Simulation summary

We ran r2SCAN+rVV10 on rescaled rev-vdW-DF2 geometries on N in place of one Rh atom 0.5 Å below the Si-terminated MnP-type RhSi(011) surface (axes b < a < c, N relaxes off the site) (remark: the same calculation in rev-vdW-DF2 missed its lab check on pure metals) and found that its substitution energy (N taken from gaseous NH3 minus 3/2 H2, Rh returned to solid Rh) is 3.04 eV and its segregation energy (from the like site 3.3 Å deep, negative if this site is favored) is -0.54 eV.
We ran BEEF-vdW on rescaled rev-vdW-DF2 geometries on P_Ni in NiSi(111) (Ni/Si-terminated, site depth 0.5 Å) (shortest axis b, longest axis c, phosphorus relaxes out of the lattice site) (remark: the same calculation in rev-vdW-DF2 missed its lab check on pure metals) and found that its substitution energy (P taken from gaseous PH3 minus 3/2 H2, Ni returned to ferromagnetic solid Ni) is 0.47 eV and its segregation energy (from the like site 4.0 Å deep, negative if this site is favored) is -1.91 eV.
We ran BEEF-vdW on rescaled rev-vdW-DF2 geometries on Ni in place of one Mo atom 4.6 Å below the Mo/Si-terminated tetragonal MoSi2(110) surface (remark: the same calculation in rev-vdW-DF2 missed its lab check on pure metals) and found that its substitution energy (Ni taken from ferromagnetic solid Ni, Mo returned to solid Mo) is 2.16 eV.
We ran RPBE on rescaled rev-vdW-DF2 geometries on Ge_Al in RuAl(110) (Al/Ru-terminated, site depth 2.1 Å) (remark: the same calculation in rev-vdW-DF2 missed its lab check on pure metals) and found that its substitution energy (Ge taken from solid Ge, Al returned to solid Al) is 0.59 eV and its segregation energy (from the like site 4.2 Å deep, negative if this site is favored) is 0.04 eV.
We ran r2SCAN+rVV10 on rescaled rev-vdW-DF2 geometries on Ti substituting for one Si atom at a depth of 2.1 Å in Sc-terminated ScSi(010) (axes c < a < b, Ti relaxes off the site) (remark: the same calculation in rev-vdW-DF2 missed its lab check on pure metals; a host atom moved far off its site) and found that its substitution energy (Ti taken from solid Ti, Si returned to solid Si) is 3.05 eV.
When Ru in place of one Si atom 3.1 Å below the Si-terminated C54-TiSi2(111) surface (axes a < b < c) is calculated with rev-vdW-DF2 (remark: this method missed its lab check on pure metals; the clean surface is partly reconstructed), the substitution energy (Ru taken from solid Ru, Si returned to solid Si) is 0.71 eV and the segregation energy (from the like site 4.4 Å deep, negative if this site is favored) is -0.39 eV.
When P in place of one N atom in the top plane of the N-terminated ε-TaN(10-11) surface is calculated with RPBE on rescaled rev-vdW-DF2 geometries (remark: the same calculation in rev-vdW-DF2 missed its lab check on pure metals), the substitution energy (P taken from gaseous PH3 minus 3/2 H2, N returned to gaseous NH3 minus 3/2 H2) is -0.14 eV and the segregation energy (from the like site 4.8 Å deep, negative if this site is favored) is -2.97 eV.
When one As atom filling a single Ni vacancy 2.1 Å beneath the Al/Ni-terminated (110) facet of NiAl is calculated with RPBE on rescaled rev-vdW-DF2 geometries (remark: the same calculation in rev-vdW-DF2 missed its lab check on pure metals; metastable, as a structure with a displaced host atom lies lower), the substitution energy (As taken from gaseous AsH3 minus 3/2 H2, Ni returned to ferromagnetic solid Ni) is 1.67 eV and the segregation energy (from the like site 4.2 Å deep, negative if this site is favored) is -0.58 eV.